Computed values

We ran r²SCAN+rVV10 on the reaction GeCl2(g) → GeCl2* (addition to dangling bonds; the Ge atom bridges the two sites) at the two atoms of one dimer (bare Ge and bare Ge) on adsorbate-free Ge(001)-(2×1) (lateral cell area of 2.56 nm²) (remark: not checked against measurements; one of the step's bonds has already formed) and found that its adsorption energy before reaction (negative if bound) is -0.98 eV.